Calculations on the (100) surface of Mg2HgZn2Te5 (space group Imm2) (8.9 Å film) with SOGGA yield an electron affinity of 3.6 eV.
Calculations on the (001) facet of monoclinic GeO$_2$ (space group C2/m) (19.6 Å thick) with PBEsol yield an electron affinity of 5.9 eV.
Calculations on the (11$\bar{2}$0) facet of trigonal HgBiAs (space group P3m1) (4.1 Å thick) with r2SCAN yield an electron affinity of 4.1 eV.
Calculations on the (11$\bar{2}$0) facet of rhombohedral Mg$_2$SeTe (space group R$\bar{3}$m) (6.0 Å thick) with HSE06 yield an electron affinity of 4.3 eV.
With MS-PBEl, we obtain for a (010) film of BeZnS$_2$ (~12 Å thick ({10-10} of the parent hexagonal lattice), outermost S replaced by Te) an electron affinity of 2.7 eV.
With LDA, we obtain for the (110) facet of orthorhombic YNbIr$_2$Sb$_2$ (space group Pmn2$_1$) (8.0 Å thick) an electron affinity of 3.6 eV.
Calculations on the (101) surface of MgZrN2 (space group I41/amd) (8.0 Å film) with HISS yield an electron affinity of 2.1 eV.
Calculations on a freestanding sheet of AlCl3 (space group R-3, No. 148) (3-layer) with rVV10 yield an electron affinity of 2.8 eV.
With r2SCAN, we obtain for the (11-20) surface of InSnI3 (space group R-3) (8.0 Å film) an electron affinity of 3.4 eV.
Calculations on the (11-20) surface of In2Al3P4Sb (space group R3m) (4.1 Å film) with LDA yield an electron affinity of 3.7 eV.
Calculations on the (11$\bar{2}$0) facet of rhombohedral CsBrF$_6$ (space group R$\bar{3}$m) (14.4 Å thick) with r2SCAN-L yield an electron affinity of 4.4 eV.
Calculations on a sheet of RhTeCl with r2SCAN yield an electron affinity of 4.4 eV.
With LDA, we obtain for the (010) facet of monoclinic In$_2$PSb (space group Cm) (6.6 Å thick) an electron affinity of 4.6 eV.
With HISS, we obtain for the (001) facet of NaLiZnSe2 (space group C2/m) (7.9 Å slab) an electron affinity of 2.3 eV.
Calculations on the (100) facet of monoclinic RbCrI$_3$ (space group C2/m) (6.8 Å thick) with HSE12 (remark: doubtful: the cell's symmetry or starting geometry may have kept it from a lower structure) yield an electron affinity of 2.9 eV.
With r2SCAN+rVV10, we obtain for the (010) facet of arsenopyrite-type FeAsSe (14.5 Å thick) an electron affinity of 4.7 eV.
With r2SCAN+SOC, we obtain for the (110) facet of orthorhombic AgAlTe$_2$ (space group Pmn2$_1$) (7.9 Å thick) an electron affinity of 3.9 eV.
Calculations on the (010) facet of monoclinic Ga$_2$PAs (space group P2$_1$/m) (5.9 Å thick) with r2SCAN yield an electron affinity of 4.8 eV.
Calculations on a sheet of InGaSSe2 (space group R3m) (1 layer) with r2SCAN+rVV10 (remark: doubtful) yield an electron affinity of 4.0 eV.
Calculations on a (010) film of CaPb$_2$Te$_3$ (thickness ≈ 10 Å, Sr substituted for the outermost Ca) with PBEsol yield an electron affinity of 3.4 eV.
Calculations on the (11$\bar{2}$0) facet of trigonal Ca$_2$MgO$_3$ (space group P$\bar{3}$m1) (6.5 Å thick) with rev-vdW-DF2 yield an electron affinity of 2.1 eV.
With r2SCAN-L, we obtain for the (100) surface of MgZn2SSe2 (space group I-4m2) (7.9 Å film) an electron affinity of 3.5 eV.
With HSE06, we obtain for the (010) facet of orthorhombic Y$_2$SSe$_2$ (space group Immm) (11.2 Å thick) an electron affinity of 3.8 eV.
Calculations on a sheet of rhombohedral VTe$_2$ (space group R3m) (layer count 1) with r2SCAN+D3(BJ)+SOC yield an electron affinity of 4.9 eV.
With PBEsol, we obtain for a neutral selenium vacancy in a sheet of TeSe$_2$ (36-atom supercell) an electron affinity of 4.8 eV.
Calculations on a sheet of NiO$_2$ with PBEsol yield an electron affinity of 6.8 eV.
Calculations on the (110) facet of monoclinic Tl$_4$ZrTe$_4$ (space group C2/m) (16.2 Å thick) with PBEsol yield an electron affinity of 3.9 eV.
Calculations on a sheet of triclinic MgGeF$_4$ (space group P1) (layer count 1) with LDA yield an electron affinity of 1.9 eV.
With LDA, we obtain for the (11$\bar{2}$0) facet of trigonal Li$_2$BaSrSb$_2$ (space group P$\bar{3}$m1) (9.7 Å thick) an electron affinity of 2.7 eV.
Calculations on the (100) surface of La2WO6 (space group Pmn21) (11.0 Å film) with HSE06 yield an electron affinity of 3.7 eV.
Calculations on the (010) facet of orthorhombic CsTlCu$_2$Cl$_4$ (space group I222) (7.9 Å thick) with PBEsol yield an electron affinity of 2.6 eV.
With r2SCAN, we obtain for the (001) facet of monoclinic Rb$_2$Te$_5$ (space group C2/m) (10.2 Å thick) an electron affinity of 2.7 eV.